Calculated properties

[r2SCAN+rVV10] freestanding Hf0.5Zr0.5O2 membrane with (001) faces and 4 cation layers, derived from the polar oIII polymorph (Pca2_1), 2 F in place of one O at a substitution density of 2 per 26 Å² on each surface, polar axis [001], Hf and Zr occupying alternate planes, face polarity assigned from the original cut (remark: not checked against measurements; the film left that phase as it relaxed, and what it became depends on the search): excess stress per face along the cell's 5.04 Å edge (positive if tensile) = -2.98 N/m, excess stress per face perpendicular to the cell's 5.04 Å edge (positive if tensile) = -3.83 N/m, magnitude of the shear excess stress per face along the cell's 5.04 Å edge = 0.01 N/m